Simulation summary

Q: What does DFT (PBEsol) give for a (100) thin film of BaHCl (barium hydride chloride) (approx. thickness 9 Å, Ca instead of the outermost Ba)?
A: The E_vac − E_CBM is 2.15 eV.

Q: What does DFT-LDA give for the (100) surface of ZrO2 (P42/nmc) (10.8 Å film)?
A: The E_vac − E_CBM is 3.00 eV.
In experiments on ZrO2 (phase not stated), the electron affinity is 2.5 eV.

Task: estimate the PBE0@PBE result for a neutral S vacancy (site 3 of 6) in a sheet of Bi3SbS6 (30-atom cell) (remark: doubtful).
Answer: E_vac − E_CBM 3.72 eV

Task: estimate the rev-vdW-DF2 result for a 2D form of BN (boron nitride) (P-6m2) (2-layer) (remark: doubtful).
Answer: E_vac − E_CBM 1.57 eV
Experimentally, BN (cubic, F-43m) has an electron affinity of -0.3 eV.